Within r2SCAN+SOC, a TiTa$_{2}$Mo(010) slab in Immm (6.9 Å film) is found to have a DOS near E$_{F}$ (about ±0.2 eV) of 1.148 states/eV per atom. cubic Ti$_{2}$C was studied in r2SCAN+rVV10, where its DOS near E$_{F}$ (about ±0.4 eV) equals 0.496 states/eV per atom. Within r2SCAN+SOC, a neutral Si vacancy in HfWSi in Pnma (24-atom cell) is found to have a DOS near E$_{F}$ (about ±0.4 eV) of 0.394 states/eV per atom. Within rev-vdW-DF2, CaMnFeSi2 in I-4m2 is found to have a formation energy from the elements of -0.45 eV per atom. Within PET-MAD-S 1.6 (machine-learned potential), Ti$_{4}$Nb$_{4}$Zn in I4/mmm is found to have an average volume per atom of 17.2 A^3/atom. Within LDA, the (001) surface of ZrNiSi in P4/nmm (6.3 Å film) is found to have a DOS near E$_{F}$ (about ±0.2 eV) of 0.510 states/eV per atom. a SnGe$_{3}$(001) slab in Cmcm (8.3 Å film, hydrogen-capped) was studied in r2SCAN, where its valence band maximum below the vacuum level equals 4.58 eV. MgCd2S2Se in Cm was studied in HSE06, where its calculated largest energy gap near the Fermi level equals 2.435 eV and its calculated electronic gap between occupied and empty levels equals 2.435 eV. Sc3Pd2Al4 in P-6 was studied in HSE06, where its calculated energy gap equals 0.00 eV. An Al-for-Pt substitution (site 1 of 2) in a sheet of HfTiPt$_{2}$Se$_{8}$ (1 in 4) was studied in LDA (remark: doubtful), where its vacuum work function equals 5.72 eV. Within r2SCAN, I substituting for Se in chalcopyrite AgGaSe2 in I-42d (1 in 16) is found to have a substitution energy of 1.51 eV. Within r2SCAN, Fe substituting for Rh in Ru5Rh2Al7 in P2/m (1 in 4) is found to have a DOS near E$_{F}$ (about ±0.4 eV) of 0.491 states/eV per atom, a spin polarisation in the vicinity of the Fermi level of -5.35 %, a net spin magnetization integrated over the cell of 3.618 μB and a highest spin magnetic moment among all atomic sites of 3.030 μB. ScIr$_{3}$B$_{2}$ in P6/mmm was studied in r2SCAN (remark: doubtful: the cell's symmetry or starting geometry may have kept it from a lower structure), where its DOS near E$_{F}$ (about ±0.4 eV) equals 0.361 states/eV per atom. The (10-10) surface of WTiC2 in P31m (5.9 Å film) was studied in HSE06 (remark: doubtful: it includes the strain energy of another functional's geometry), where its surface energy σ equals 2.36 J/m². Within MEAM (force field), Pd3Ni in I4/mmm is found to have a c$_{44}$ of 77.13 GPa, an isotropic Poisson ratio (VRH) of 0.372, a polycrystalline longitudinal sound velocity of 4.835 km/s, a polycrystalline transverse sound velocity of 2.185 km/s and a Debye temperature from elastic constants of 304.4 K. Within r2SCANh, NaMg$_{15}$C$_{24}$ in Cm (remark: doubtful: the cells may be in different spin or electronic states, so their differences needn't come from the stated change) is found to have a calculated largest energy gap near the Fermi level of 2.038 eV.